First-principles data

## Ba3NiSb2O9 (P-3m1, #164), neutral barium monovacancy (site 1 of 2), vs. pure elements, 30 atoms/cell
r2SCAN+rVV10 results
remark: doubtful: it includes the strain energy of another functional's geometry
formation energy E_f: 10.14 eV